Simulation summary

* HfZrN2O (I4mm), pressure: 9 GPa: LDA calculated band-gap energy 1.72 eV
* RbCa2TaO5 (Immm): PBEsol Debye temperature from elastic wave velocities 457.3 K